DFT results

We ran ωB97X on SrMg$_{5}$SeS$_{5}$ [P1, no. 1] (remark: doubtful: it includes the strain energy of another functional's geometry) and found that its excess enthalpy over a mechanical mixture of C2/m SrMg$_{5}$Se$_{6}$ and C2/m SrMg$_{5}$S$_{6}$ is 7.127 meV/atom.